When the gallium aluminum oxide GaAlO₃ (space group Cm, no. 8) is calculated with DFT (PBEsol), the electron band mass is 0.31 mₑ. We ran DFT (PBEsol) on TaRe (space group P4/nmm) (remark: doubtful: it includes the strain energy of another functional's geometry) and found that its formation energy per atom is -0.14 eV per atom. When CoPd3Ni2 (space group Amm2) (+2% biaxial strain in the (001) plane) is calculated with DFT (PBE), the DOS within ~0.2 eV of EF is 1.553 states/eV per atom, the near-EF spin polarization is -80.45 %, the largest local magnetic moment (spin contribution) is 2.046 Bohr magnetons, the ΔE vs. the undeformed cell is 8.259 meV/atom and the mean in-plane stress (negative in compression) is 4.756 GPa. We ran DFT-LDA on aragonite-type lead(II) carbonate and found that its electron band mass is 0.63 mₑ.